{"compound": "CrTc2O2F7", "space_group": "C2/c", "method": "r2SCAN+U", "volume [Å³/atom]": 12.5}
{"compound": "rhombohedral RuCo3Y2", "space_group": "R-3m", "system": "double counting: fixed, bands: r2scan, kelvin: 600", "method": "r2SCAN+DMFT at 600 K with a fixed double counting", "magnetic ions' share of the states at the poorer edge of the gap by DMFT, taken as 0 if there is no gap or a wide band sets it [%]": 0.00}
{"compound": "ZrNb2MnFe4", "space_group": "R3m", "system": "(21-31) surface", "method": "r²SCAN", "surface energy [J/m2]": 2.52}
{"compound": "orthorhombic MnTa2B4", "space_group": "Immm", "method": "r²SCAN", "largest atomic moment [μB]": 3.17, "magnetisation [T]": 0.00, "size of the spin polarisation at Fermi level [%]": 0.00, "lead of parallel spins over the best other order [meV per magnetic atom]": -18}
{"compound": "L12 InSc3", "method": "r²SCAN", "shear modulus [GPa]": 44, "Young's modulus [GPa]": 107}
{"compound": "tetragonal IrGdO3", "space_group": "I4/mmm", "method": "r²SCAN", "largest atomic moment [μB]": 6.84, "magnetisation [T]": 0.00, "size of the spin polarisation at Fermi level [%]": 0.00, "lead of parallel spins over the best other order [meV per magnetic atom]": -5}
{"compound": "cubic MnTa3Ti4", "space_group": "Im-3m", "method": "r²SCAN", "magnetic moment [μB/atom]": 0.00}
{"compound": "monoclinic Ni2La5As", "space_group": "C2/m", "system": "treated as non-magnetic", "method": "r²SCAN", "volume [Å³/atom]": 29.1}
{"compound": "LaCuO3", "space_group": "Pnma", "method": "a study of an altermagnet's splitting in HSE06 (with r2SCAN+U's k-mesh correction)", "remark": "from a coarse k-mesh", "mean altermagnetic splitting in HSE06 [eV]": 0.023}
{"compound": "tetragonal Y2Sr2CP2", "space_group": "I4/mmm", "method": "r2SCAN+rVV10", "magnetic moment [μB/atom]": 0.00}
{"compound": "orthorhombic K9MnGa4O14H4F4", "space_group": "C222", "method": "r²SCAN", "density [g/cm³]": 2.89, "energy above competing phases [meV/atom]": 63, "cohesive energy [eV/atom]": 4.03}
{"compound": "orthorhombic Ta3BC2", "space_group": "Pmmn", "method": "r²SCAN", "bulk modulus [GPa]": 315}